Calculated properties

crystal, symmetry, system, functional, remark, result
ordered Cs1.5Rb0.5Te, "P-4m2, tetragonal", "+1.5% biaxial strain parallel to (001), zero out-of-plane strain", vdW-DF3-opt1, without LO-TO splitting, ω_max(Γ) 80 cm⁻¹
RbAlO2, "I-42d, tetragonal", -, r²SCAN, -, low-frequency dielectric constant 9
Zr3C, "C2/m, monoclinic", -, r2SCAN+SOC, -, density of states within about 0.4 eV of the Fermi energy 0.788 states/eV per atom
ordered CuIn0.5Al0.5Se2, "I-4, tetragonal", (001) in-plane biaxial strain of -0.75%, SevenNet-l3i5+D3(BJ) (machine-learned potential), -, lowest zone-centre optic mode frequency (negative when imaginary) 49.72 cm⁻¹